First-principles data

Calculations on MgCd4HgS6 (space group #8) with DFT-r2SCAN yield a density of 4.782 g/cm³, a mean distance to the nearest neighbour of 2.515 Å, a lattice constant a of 15.26 Å, a lattice constant b of 4.151 Å, a lattice constant c of 9.847 Å and a β of the conventional cell of 105.2 °. Calculations on InGa5P3SbAs2 (space group #6) with DFT-PBEsol yield a density of 4.961 g/cm³, a mean distance to the nearest neighbour of 2.409 Å, a lattice constant a of 6.985 Å, a lattice constant b of 4.029 Å, a lattice constant c of 9.849 Å and a β of the conventional cell of 90.14 °. Calculations on Na2TaNbO6 (space group P4/m) with DFT-PBEsol yield a density of 5.816 g/cm³, a mean distance to the nearest neighbour of 2.081 Å, a lattice constant a of 5.479 Å, a lattice constant c of 3.954 Å, a mean distance from Ta to its 6 nearest neighbours of 1.980 Å and a mean distance from Nb to its 6 nearest neighbours of 1.975 Å. With DFT-PBEsol, we obtain for Al2PAs (space group #31) a density of 3.065 g/cm³, a mean distance to the nearest neighbour of 2.390 Å, a lattice constant a of 3.943 Å, a lattice constant b of 7.892 Å, a lattice constant c of 5.567 Å and a mean distance from Al to its 4 nearest neighbours of 2.414 Å. With DFT-PBE, we obtain for Cd3HgZn4Se8 (space group #160) a density of 5.572 g/cm³, a mean distance to the nearest neighbour of 2.534 Å, a lattice constant a of 8.424 Å, a lattice constant c of 20.82 Å, a mean distance from Cd to its 4 nearest neighbours of 2.648 Å and a mean distance from Hg to its 4 nearest neighbours of 2.671 Å. With DFT-r2SCAN, we obtain for HfGeSn4N8 (space group Pm) a density of 6.239 g/cm³, a mean distance to the nearest neighbour of 1.978 Å, a lattice constant a of 8.533 Å, a lattice constant b of 3.392 Å, a lattice constant c of 8.731 Å and a β of the conventional cell of 118.0 °. With DFT-PBEsol, we obtain for Ba4ZrTi3O12 (space group #229) a density of 6.225 g/cm³, a mean distance to the nearest neighbour of 2.152 Å, a lattice constant a of 8.046 Å, a mean distance from Ti to its 6 nearest neighbours of 1.990 Å and a mean distance from Zr to its 6 nearest neighbours of 2.077 Å. Calculations on BeZn3S4 (space group #215) with DFT-PBE yield a density of 3.716 g/cm³, a mean distance to the nearest neighbour of 2.225 Å, a lattice constant a of 5.301 Å, a mean distance from Be to its 4 nearest neighbours of 2.151 Å and a mean distance from Zn to its 4 nearest neighbours of 2.348 Å. Calculations on Hf5WMo2N8 (space group Pm) with DFT (LDA) yield a density of 13.36 g/cm³, a mean distance to the nearest neighbour of 2.184 Å, a lattice constant a of 5.099 Å, a lattice constant b of 5.698 Å, a lattice constant c of 5.906 Å and a β of the conventional cell of 90.11 °. With DFT-PBE, we obtain for Ba2TiVO6 (space group P4/mmm) a density of 6.135 g/cm³, a mean distance to the nearest neighbour of 2.148 Å, a lattice constant a of 5.650 Å, a lattice constant c of 3.980 Å and a mean distance from Ba to its 12 nearest neighbours of 2.822 Å. Calculations on In5GaAl4Sb10 (space group #6) with DFT-PBEsol yield a density of 5.142 g/cm³, a mean distance to the nearest neighbour of 2.704 Å, a lattice constant a of 7.744 Å, a lattice constant b of 4.499 Å, a lattice constant c of 18.43 Å and a β of the conventional cell of 97.93 °. Calculations on Cd8TeSe7 (space group P3m1) with DFT-PBE yield a density of 5.372 g/cm³, a mean distance to the nearest neighbour of 2.694 Å, a lattice constant a of 8.839 Å, a lattice constant c of 7.216 Å, a mean distance from Te to its 4 nearest neighbours of 2.826 Å and a mean distance from Se to its 4 nearest neighbours of 2.690 Å. With DFT-PBE, we obtain for Zn2SO (space group #115) a density of 4.678 g/cm³, a mean distance to the nearest neighbour of 2.123 Å, a mean distance from O to its 4 nearest neighbours of 2.062 Å and a mean distance from S to its 4 nearest neighbours of 2.306 Å. Calculations on Nb4TaVC2N4 (space group #8) with DFT-r2SCAN yield a density of 8.838 g/cm³, a mean distance to the nearest neighbour of 2.206 Å, a lattice constant a of 5.908 Å, a lattice constant b of 5.667 Å, a lattice constant c of 7.814 Å and a β of the conventional cell of 100.9 °. Calculations on Na3LiC4 (space group Pmm2) with DFT-PBE yield a density of 1.540 g/cm³, a mean distance to the nearest neighbour of 1.885 Å, a lattice constant a of 4.099 Å, a lattice constant b of 5.276 Å, a lattice constant c of 6.180 Å and a mean distance from Li to its 7 nearest neighbours of 2.641 Å. With DFT-PBEsol, we obtain for Al2PN (space group #115) a density of 2.783 g/cm³, a mean distance to the nearest neighbour of 2.058 Å, a mean distance from N to its 4 nearest neighbours of 1.981 Å and a mean distance from P to its 4 nearest neighbours of 2.291 Å. Calculations on Sc3Ta3Ga2N2 (space group #38) with DFT-PBEsol yield a density of 9.320 g/cm³, a mean distance to the nearest neighbour of 2.281 Å, a lattice constant a of 8.494 Å, a lattice constant b of 3.268 Å, a lattice constant c of 10.85 Å and a mean distance from Ga to its 8 nearest neighbours of 2.756 Å. With DFT-PBEsol, we obtain for AlInSb2 (space group #115) a density of 5.026 g/cm³, a mean distance to the nearest neighbour of 2.716 Å, a mean distance from Al to its 4 nearest neighbours of 2.687 Å and a mean distance from In to its 4 nearest neighbours of 2.805 Å. With DFT-PBEsol, we obtain for V2FeCo5N2 (space group #69) a density of 7.858 g/cm³, a mean distance to the nearest neighbour of 1.990 Å, a lattice constant a of 7.269 Å, a lattice constant b of 7.317 Å, a lattice constant c of 7.635 Å and a mean distance from Fe to its 2 nearest neighbours of 1.834 Å. With DFT-PBEsol, we obtain for thiospinel CuCr2S4 a density of 4.327 g/cm³, a mean distance to the nearest neighbour of 2.259 Å, a lattice constant a of 9.684 Å and a mean distance from Cr to its 6 nearest neighbours of 2.350 Å. As measured, CuCr2S4 (Fd-3m) has a = 9.82 Å (spinel). With DFT-PBE, we obtain for Sn2ZrTiO6 (space group #99) a density of 5.473 g/cm³, a mean distance to the nearest neighbour of 2.008 Å, a lattice constant a of 5.576 Å, a lattice constant c of 4.612 Å and a mean distance from Sn to its 4 nearest neighbours of 2.410 Å. Calculations on Sr2TiSnO6 (space group #123) with DFT-r2SCAN yield a density of 5.714 g/cm³, a mean distance to the nearest neighbour of 2.138 Å, a lattice constant a of 5.638 Å, a lattice constant c of 4.002 Å and a mean distance from Sr to its 12 nearest neighbours of 2.823 Å. With DFT-PBE, we obtain for Pt8GeSi3 (space group Pm) a density of 15.59 g/cm³, a mean distance to the nearest neighbour of 2.404 Å, a lattice constant a of 6.520 Å, a lattice constant b of 3.702 Å, a lattice constant c of 7.576 Å and a β of the conventional cell of 90.49 °. Calculations on Y2Sc4AlInN8 (space group #69) with DFT (LDA) yield a density of 5.491 g/cm³, a mean distance to the nearest neighbour of 2.193 Å, a lattice constant a of 6.375 Å, a lattice constant b of 9.174 Å, a lattice constant c of 12.65 Å and a mean distance from Al to its 6 nearest neighbours of 2.129 Å.